compound; space group; functional; remark; result
RbNdTa2O7; P4/mmm; DFT (r2SCAN); 4f levels left out; "gap slope with pressure 8.6 meV/GPa; calculated gap slope with log volume -0.70 eV; hydrostatic bulk modulus 81.7 GPa"
Sn₂Sc; #63; DFT (r2SCAN); -; "elastic constant (C44) 42.2 GPa; elastic constant (C55) 63.8 GPa; elastic constant (C66) 37.6 GPa"
Ir₂PdMgO₆; #65; DFT (r2SCAN); -; "nearest neighbours (Pd–O) 1.96 Å; nearest neighbours (Ir–O) 2.00 Å; nearest neighbours (Mg–O) 2.19 Å"
Bi₃Pt₄Ba₂Sb; #115; r²SCAN+rVV10; -; "colour CIELAB (L*) 74; colour CIELAB (a*) 5; colour CIELAB (b*) 7; colour CIELAB (C*) 8"
Ta₃O₆N; #8; DFT (r2SCAN); -; "hole mass (along b) 1.5 m_e; hole mass (at 7° from a) 5.8 m_e; hole mass (at 7° from the normal to the ab plane) 21 m_e"
InCu₃Sr₂Ge₄; #115; DFT (r2SCAN); -; "nearest neighbours (Cu–Ge) 2.46 Å; nearest neighbours (In–Ge) 2.69 Å; nearest neighbours (Sr–Ge) 3.26 Å"
Zr₄C₂Sb; #63; DFT (r2SCAN); -; "wavelength (dip in reflectance) 510 nm; reflectance (dip in reflectance) 40 %"
AuPtPdTe₄; #74; r²SCAN+rVV10; -; "states at the Fermi level per eV per atom of its element (Pd 4d) 0.31; states at the Fermi level per eV per atom of its element (Pt 5d) 0.19; states at the Fermi level per eV per atom of its element (Au 5d) 0.12; states at the Fermi level per eV per atom of its element (Te 5s) 0.031; states at the Fermi level per eV per atom of its element (Te 5p) 0.39"